DFT results

According to r²SCAN, a neutral Al-on-B antisite in AlBAsSb (R3m) (28-atom cell) has an average outward displacement of the defect's nearest neighbors of 0.264 angstrom and a greatest distance moved by any host atom of 0.270 angstrom.